First-principles data

mTASK gives orthorhombic CuPt4 [#69] an electronic density of states near the Fermi level (within about 0.4 eV) of 1.183 states/eV per atom. r2SCAN meta-GGA gives hexagonal MoIr3 [#194] an electronic density of states near the Fermi level (within about 0.4 eV) of 0.615 states/eV per atom. DFT (PBEsol) predicts that monoclinic Mg3Pd6Ag2Au [#12] (biaxially strained by -0.8% in the (001) plane) has an electronic density of states near the Fermi level (within about 0.4 eV) of 0.424 states/eV per atom, a strain energy of 1.736 meV per atom and an average in-plane normal stress (+ tensile, − compressive) of -2.249 GPa. r2SCAN meta-GGA predicts that ZrAl2B6 [R-3m] has an electronic density of states near the Fermi level (within about 0.4 eV) of 0.194 states/eV per atom, a G_Hill of 127.3 GPa, an aggregate Young's modulus Y (VRH) of 315.4 GPa, a largest normal-mode wavenumber at the simulation cell's Brillouin-zone center of 956.0 1/cm, a mixing enthalpy with respect to P6/mmm ZrB2 and P6/mmm AlB2 of 104.1 meV per atom and a Poisson's ratio (Voigt–Reuss–Hill average) of 0.239.